First-principles data

AuSb₂P in Cm; r2SCAN; Drude plasma frequency 6.81 eV; Fermi-surface rms average of v_F 11.7 ×10⁵ m/s; bulk resistivity × electron mean free path 12.8 ×10⁻¹⁶ Ω m²; lowest plasma frequency ω_p 5.95 eV; ħω_p (max) 7.83 eV; ρλ product along the best axis 9.65 ×10⁻¹⁶ Ω m²
RhIrO₄ in Cmmm; r2SCAN; Drude plasma frequency 2.92 eV; Fermi-surface rms average of v_F 2.95 ×10⁵ m/s; bulk resistivity × electron mean free path 17.9 ×10⁻¹⁶ Ω m²; lowest plasma frequency ω_p 2.84 eV; ħω_p (max) 2.99 eV; ρλ product along the best axis 16.5 ×10⁻¹⁶ Ω m²
Pd₄CuZn₃ in I4/mmm; r2SCAN; Drude plasma frequency 6.17 eV; Fermi-surface rms average of v_F 7.99 ×10⁵ m/s; bulk resistivity × electron mean free path 11.3 ×10⁻¹⁶ Ω m²; lowest plasma frequency ω_p 5.64 eV; ħω_p (max) 6.42 eV; ρλ product along the best axis 9.88 ×10⁻¹⁶ Ω m²
Ba4IrBr4 in C2/m; r2SCAN+rVV10; Drude plasma frequency 1.53 eV; Fermi-surface rms average of v_F 2.94 ×10⁵ m/s; bulk resistivity × electron mean free path 63.6 ×10⁻¹⁶ Ω m²; lowest plasma frequency ω_p 0.43 eV; ħω_p (max) 2.54 eV; ρλ product along the best axis 23.1 ×10⁻¹⁶ Ω m²
Y₂NiGe in P2₁/m; r2SCAN; Drude plasma frequency 2.03 eV; Fermi-surface rms average of v_F 3.78 ×10⁵ m/s; bulk resistivity × electron mean free path 48.0 ×10⁻¹⁶ Ω m²; lowest plasma frequency ω_p 0.99 eV; ħω_p (max) 2.54 eV; ρλ product along the best axis 31.8 ×10⁻¹⁶ Ω m²
Ta₄SnC₂As in P6̄m2; r2SCAN; Drude plasma frequency 4.95 eV; Fermi-surface rms average of v_F 6.11 ×10⁵ m/s; bulk resistivity × electron mean free path 13.5 ×10⁻¹⁶ Ω m²; lowest plasma frequency ω_p 3.75 eV; ħω_p (max) 5.45 eV; ρλ product along the best axis 11.1 ×10⁻¹⁶ Ω m²
Fe₄Pd₃Pt in Pmma; r2SCAN; Drude plasma frequency 5.46 eV; Fermi-surface rms average of v_F 4.85 ×10⁵ m/s; bulk resistivity × electron mean free path 11.0 ×10⁻¹⁶ Ω m²; lowest plasma frequency ω_p 5.44 eV; ħω_p (max) 5.47 eV; ρλ product along the best axis 10.1 ×10⁻¹⁶ Ω m²
Ba₂MgAu₇ in P4̄m2; r2SCAN; Drude plasma frequency 4.29 eV; Fermi-surface rms average of v_F 6.41 ×10⁵ m/s; bulk resistivity × electron mean free path 18.6 ×10⁻¹⁶ Ω m²; lowest plasma frequency ω_p 4.15 eV; ħω_p (max) 4.36 eV; ρλ product along the best axis 18.6 ×10⁻¹⁶ Ω m²